Computed values

Crystal & Symmetry & Theory & Remark & Result \\
\hline
rhombohedral La3Pd7Ag2 & R-3m & r2SCAN meta-GGA & - & elastic constant C11 169 GPa; elastic constant C12 100 GPa; elastic constant C13 79.4 GPa; elastic constant C33 181 GPa; elastic constant C44 22.0 GPa; elastic constant C14 10.9 GPa \\
monoclinic arsenic trisulfide & C2/m & r²SCAN+rVV10 & - & elastic constant C11 21.8 GPa; elastic constant C12 14.6 GPa; elastic constant C13 9.0 GPa; elastic constant C22 123 GPa; elastic constant C23 26.3 GPa; elastic constant C33 43.2 GPa \\
MnSbSe3 & Pnma & r²SCAN+rVV10 & - & elastic constant C44 12.6 GPa; elastic constant C55 17.0 GPa; elastic constant C66 24.2 GPa \\
monoclinic Ni2P3O10 & P2_1/m & r²SCAN+U & - & elastic constant C11 161 GPa; elastic constant C12 62.0 GPa; elastic constant C13 61.9 GPa; elastic constant C22 176 GPa; elastic constant C23 50.8 GPa; elastic constant C33 260 GPa \\
trigonal Mg3Pd2Pt & P-3m1 & r2SCAN meta-GGA & elastically unstable & elastic constant C11 179 GPa; elastic constant C12 93.7 GPa; elastic constant C13 67.2 GPa; elastic constant C33 206 GPa; elastic constant C44 16.4 GPa; elastic constant C14 -36.8 GPa \\
hexagonal CaIr3Ga2 & P6/mmm & r2SCAN meta-GGA & - & elastic constant C11 266 GPa; elastic constant C12 106 GPa; elastic constant C13 126 GPa; elastic constant C33 328 GPa; elastic constant C44 86.1 GPa \\
cubic Ta3RuAl2C & Fd-3m & r2SCAN meta-GGA & - & elastic constant C11 467 GPa; elastic constant C12 131 GPa; elastic constant C44 157 GPa \\
triclinic BaAg2VSe3S & P1 & r²SCAN+rVV10 & - & elastic constant C11 59.8 GPa; elastic constant C12 35.5 GPa; elastic constant C13 29.2 GPa; elastic constant C22 53.7 GPa; elastic constant C23 32.1 GPa; elastic constant C33 74.8 GPa \\
tetragonal YNb2Ga4 & I4/mmm & r2SCAN meta-GGA & - & elastic constant C11 216 GPa; elastic constant C12 98.2 GPa; elastic constant C13 69.7 GPa; elastic constant C33 231 GPa; elastic constant C44 63.1 GPa; elastic constant C66 123 GPa \\
monoclinic BiZnO2F & P2_1/m & r²SCAN+rVV10 & - & elastic constant C44 81.7 GPa; elastic constant C55 18.2 GPa; elastic constant C66 25.5 GPa; elastic constant C15 -7.0 GPa; elastic constant C25 -6.4 GPa; elastic constant C35 -9.3 GPa \\
orthorhombic Sr4Pd3P & Pmm2 & r2SCAN meta-GGA & - & elastic constant C11 71.5 GPa; elastic constant C12 22.0 GPa; elastic constant C13 27.4 GPa; elastic constant C22 86.5 GPa; elastic constant C23 28.1 GPa; elastic constant C33 55.3 GPa \\
Na3Mg2SbS6 & C2/m & r2SCAN meta-GGA & - & elastic constant C11 107 GPa; elastic constant C12 30.9 GPa; elastic constant C13 22.7 GPa; elastic constant C22 108 GPa; elastic constant C23 22.3 GPa; elastic constant C33 84.9 GPa \\
MnSnO4 & Cmmm & r²SCAN+U & - & elastic constant C44 102 GPa; elastic constant C55 143 GPa; elastic constant C66 38.9 GPa \\
tetragonal CH3LaO7S & P4_3 & r²SCAN+rVV10 & - & elastic constant C16 1.8 GPa \\
YMgPt2Ga4 & Amm2 & r2SCAN meta-GGA & - & elastic constant C11 128 GPa; elastic constant C12 102 GPa; elastic constant C13 76.4 GPa; elastic constant C22 194 GPa; elastic constant C23 73.2 GPa; elastic constant C33 182 GPa \\
Sc2Ir2Al & Immm & r2SCAN meta-GGA & - & elastic constant C44 22.4 GPa; elastic constant C55 39.6 GPa; elastic constant C66 64.3 GPa \\
tetragonal MgFeRh2 & P4/mmm & r2SCAN meta-GGA & - & elastic constant C11 267 GPa; elastic constant C12 126 GPa; elastic constant C13 114 GPa; elastic constant C33 224 GPa; elastic constant C44 97.9 GPa; elastic constant C66 98.0 GPa \\
monoclinic silicon tetrachloride & P2_1/c & r²SCAN+rVV10 & - & elastic constant C44 5.7 GPa; elastic constant C55 5.0 GPa; elastic constant C66 5.4 GPa; elastic constant C15 1.4 GPa; elastic constant C25 -1.0 GPa; elastic constant C35 0.5 GPa \\
orthorhombic SrCa5Zn6 & Cmmm & r2SCAN meta-GGA & - & elastic constant C44 29.2 GPa; elastic constant C55 30.1 GPa; elastic constant C66 15.1 GPa \\
Ca(BF4)2 & C2/m & r2SCAN meta-GGA & - & elastic constant C46 -19.1 GPa \\
trigonal YAgP2Se6 & P-31c & r²SCAN+rVV10 & - & elastic constant C11 65.4 GPa; elastic constant C12 30.4 GPa; elastic constant C13 10.6 GPa; elastic constant C33 29.3 GPa; elastic constant C44 10.4 GPa; elastic constant C15 -4.0 GPa \\
monoclinic C12H14Cl2 & P2_1/c & r²SCAN+rVV10 & - & elastic constant C44 17.4 GPa; elastic constant C55 8.0 GPa; elastic constant C66 5.4 GPa; elastic constant C15 -1.4 GPa; elastic constant C25 4.5 GPa; elastic constant C35 2.7 GPa \\
tetragonal ScMg2CSb & P4/mmm & r2SCAN meta-GGA & - & elastic constant C11 172 GPa; elastic constant C12 47.7 GPa; elastic constant C13 41.1 GPa; elastic constant C33 194 GPa; elastic constant C44 77.2 GPa; elastic constant C66 78.4 GPa \\
La3Rh7Au2 & R-3m & r2SCAN meta-GGA & - & elastic constant C11 229 GPa; elastic constant C12 130 GPa; elastic constant C13 98.4 GPa; elastic constant C33 254 GPa; elastic constant C44 38.0 GPa; elastic constant C14 13.9 GPa \\